Nb5Ga3 (space group I4/mcm), (101) surface, 11.3 Å film
functional: BEEF-vdW
electronic density of states near the Fermi level (within about 0.2 eV): 0.896 states/eV per atom